First-principles data

formula	space group	system	method	κ_L along a in a single 100 nm grain [W/(m K)]	grain-interior phonon thermal conductivity parallel to b at 100 nm grain size [W/(m K)]	grain-interior phonon thermal conductivity parallel to c at 100 nm grain size [W/(m K)]
ZnAlAsS	R3m	at a temperature of 600 K	r2SCAN meta-GGA	4.5	4.5	4.0
MoTe2O7	P21/c	at a temperature of 600 K	r2SCAN meta-GGA	1.1	0.91	1.1